Computed values

We ran HSE on Ba2ScWO6 (C2/m) and found that its theoretical band gap is 1.08 eV.